scalar-relativistic r²SCAN run on isolated neutral Ga–Y atom pair, lowest electronic state found, the interaction energy over the bare nuclei's repulsion (remark: not checked against measurements) finished: screening function at an interatomic distance of 0.3 Å = 0.134, screening function at an interatomic distance of 0.35 Å = 0.105, screening function at an interatomic distance of 0.4 Å = 0.0840, screening function at an interatomic distance of 0.45 Å = 0.0673, screening function at an interatomic distance of 0.5 Å = 0.0549, screening function at an interatomic distance of 0.6 Å = 0.0367
scalar-relativistic r²SCAN run on isolated neutral Nb–Ru atom pair, lowest electronic state found, the interaction energy over the bare nuclei's repulsion (remark: not checked against measurements) finished: screening function at an interatomic distance of 1.3 Å = 0.00167, screening function at an interatomic distance of 1.4 Å = 0.000918, screening function at an interatomic distance of 1.5 Å = 0.000409, screening function at an interatomic distance of 1.6 Å = 7.16e-05, screening function at an interatomic distance of 1.8 Å = -0.000264, screening function at an interatomic distance of 2 Å = -0.000352